First-principles data

formula, symmetry, method, formation energy [eV/atom]
ZrIrB, #62, DFT (PBE), -0.76